| crystal | symmetry | method | calculated VBM–CBM gap [eV] |
|---|---|---|---|
| Au2GaS3 | Cc, #9 | N12 | 0.0 |